Computed values

inward transport of atomic oxygen at the silicon-terminated (111) facet of TiSi2 in the C54 structure (axes a < b < c, the most weakly bound atom of an adsorbed layer of 4.4 O atoms/nm² (3 per cell), with the others left on the surface, from its most stable site on the surface to that up to 2.15 Å deep) was studied in r2SCAN+rVV10 + harmonic transition-state theory on rescaled rev-vdW-DF2 geometries and vibrations (remark: not checked against measurements; the clean surface is partly reconstructed), where its log10 of the rate constant in s⁻¹ (200 °C) equals -3.9, its log10 of the rate constant in s⁻¹ (300 °C) equals -1.0 and its log10 of the rate constant in s⁻¹ (400 °C) equals 1.0.
the gas-phase reaction SiH3OCH3 → SiHOCH3 + H2 was studied in transition-state theory on PBE0-D3(BJ) with Lindemann falloff (remark: the same calculation in ωB97M-V missed its lab check on main-group rates), where its log10 of the rate constant in s⁻¹ (300 °C, in 100 Pa of N2) equals -9.6.
Within transition-state theory on r2SCAN+rVV10, the reaction Si-C + HF → Si-F + H-C of one molecule with one Si-C bond in hydrogenated amorphous silicon carbonitride (SiCN:H) with 21% H (modelled as Si46N32C26H28) (at one 1.91 Å bond picked as typical, with the attacked Si bonded to 2 N and 2 C, and the leaving C to 1 H and 3 Si at angles of 97°, 112° and 127° to the bond) (remark: not checked against measurements; the glass is a bond-switching model; this glass's gap and easiest reactions may be those of defects; no tunnelling or back reaction) is found to have a log10 of the rate constant in s⁻¹ (once the molecule is beside the bond, 400 °C) of -1.3, a log10 of the rate per bond in s⁻¹ (in equilibrium with the gas at 1 bar, 400 °C) of -4.2, a log10 of the rate constant in s⁻¹ (once the molecule is beside the bond, 900 °C) of 4.6 and a log10 of the rate per bond in s⁻¹ (in equilibrium with the gas at 1 bar, 900 °C) of 0.1.
Within transition-state theory on r2SCAN+rVV10, the reaction Zr-O + H2 → Zr-H + H-O of one molecule with one Zr-O bond in amorphous ZrO2 network (for one 2.07 Å Zr–O bond chosen for its low-energy transition state, attacked Zr coordinated by 6 O, leaving O by 3 Zr, Zr–O–Zr angles 126° and 129° to that bond) (remark: not checked against measurements; a learned potential made the glass; other bonds change too; the search is unsure in glasses with a metal; the attacked bond doesn't fully break; a higher saddle may lie on the way; no tunnelling or back reaction) is found to have a log10 of the rate constant in s⁻¹ (once the molecule is beside the bond, 400 °C) of 10.4, a log10 of the rate per bond in s⁻¹ (in equilibrium with the gas at 1 bar, 400 °C) of -0.4, a log10 of the rate constant in s⁻¹ (once the molecule is beside the bond, 900 °C) of 11.3 and a log10 of the rate per bond in s⁻¹ (in equilibrium with the gas at 1 bar, 900 °C) of 2.4.
The reaction Si-O + H2 → Si-H + H-O of one molecule with one Si-O bond in amorphous Si2N2O network (attack at the Si of one SiO3N1 unit, 1.6 Å bond taken as typical, leaving O shared by 2 Si with a bridging angle of 145°) was studied in transition-state theory on r2SCAN+rVV10 (remark: not checked against measurements; a learned potential made the glass; other bonds change too; may be several orders of magnitude too high; the attacked bond doesn't fully break; no tunnelling or back reaction), where its log10 of the rate constant in s⁻¹ (once the molecule is beside the bond, 25 °C) equals -39.7 and its log10 of the rate per bond in s⁻¹ (in equilibrium with the gas at 1 bar, 25 °C) equals -44.6.
The reaction Si-H + H2 → Si-H + H2 of one molecule with one Si-H bond in a-SiN:H with 20 at.% H (Si44N62H26 model) (cleavage of one typical 1.45 Å bond between the attacked Si (bonded to 1 H, 3 N) and H (bonded to 1 Si)) was studied in transition-state theory on r2SCAN+rVV10 (remark: not checked against measurements; the glass is a bond-switching model; may be several orders of magnitude too high; a higher saddle may lie on the way; no tunnelling or back reaction), where its log10 of the rate constant in s⁻¹ (once the molecule is beside the bond, 25 °C) equals -23.5 and its log10 of the rate per bond in s⁻¹ (in equilibrium with the gas at 1 bar, 25 °C) equals -40.0.
The reaction P-O + H2 → P-H + H-O of one molecule with one P-O bond in P-doped amorphous SiO2 (PSG) with eight Si atoms for every P atom (simulation cell Si32P4O74) (one site chosen for a low-lying TS, bond length 1.55 Å, attacked P neighbors: 4 O, leaving O neighbors: 1 P + 1 Si, P–O–Si angle: 147°) was studied in transition-state theory on r2SCAN+rVV10 (remark: not checked against measurements; the glass is a bond-switching model; may be several orders of magnitude too high; the highest of 2 saddles; the H passes by way of another atom; a higher saddle may lie on the way; no tunnelling or back reaction), where its log10 of the rate constant in s⁻¹ (once the molecule is beside the bond, 25 °C) equals -23.3 and its log10 of the rate per bond in s⁻¹ (in equilibrium with the gas at 1 bar, 25 °C) equals -28.9.
Within transition-state theory on r2SCAN+rVV10, the reaction Ta-O + H2O → Ta-OH + H-O of one molecule with one Ta-O bond in amorphous Ta2O5 network (one bond chosen as representative, 1.81 Å long, coordination 5 O at the attacked Ta and 2 Ta at the leaving O, angle at that O 141°) (remark: not checked against measurements; a learned potential made the glass; other bonds change too; may be several orders of magnitude too high; the search is unsure in glasses with a metal; includes the molecule's move from another atom, where it may react more easily; the attacked bond doesn't fully break; no tunnelling or back reaction) is found to have a log10 of the rate constant in s⁻¹ (once the molecule is beside the bond, 25 °C) of -6.6.
the gas-phase reaction AlH2(CH3) → AlH + CH4 was studied in transition-state theory on CCSD(T)//PBE0-D3(BJ) with Lindemann falloff (remark: the same calculation in ωB97M-V missed its lab check on main-group rates), where its log10 of the rate constant in s⁻¹ (300 °C, in 100 Pa of N2) equals -14.7.
the gas-phase reaction Al(CH3CH(CH2)CH3)3 → Al(CH3CH(CH2)CH3)2(CH3) + CH3CHCH2 was studied in transition-state theory on PBE0-D3(BJ) with Lindemann falloff (remark: the same calculation in ωB97M-V missed its lab check on main-group rates), where its log10 of the rate constant in s⁻¹ (300 °C, in 100 Pa of N2) equals -0.1.
Within rev-vdW-DF2 + harmonic transition-state theory, outward diffusion of F at the Al(111) surface (2.0 F atoms/nm², from its most stable site up to 2.15 Å deep to that on the surface) (remark: not checked against measurements) is found to have a log10 of the rate constant in s⁻¹ (200 °C) of 9.3, a log10 of the rate constant in s⁻¹ (300 °C) of 9.9 and a log10 of the rate constant in s⁻¹ (400 °C) of 10.3.
The reaction P=O + NH3 → P(NH2)-OH of one molecule with one P=O bond in borophosphosilicate glass with three B and two P to 14 Si (modelled as Si28B6P4O75) (at one 1.46 Å bond picked for a low product, with the attacked P bonded to 4 O, and the double bond's O to 1 P) was studied in transition-state theory on r2SCAN+rVV10 (remark: not checked against measurements; the glass is a bond-switching model; other bonds change too; may be several orders of magnitude too high; includes the molecule's move from another atom, where it may react more easily; no tunnelling or back reaction), where its log10 of the rate constant in s⁻¹ (once the molecule is beside the bond, 25 °C) equals -42.2.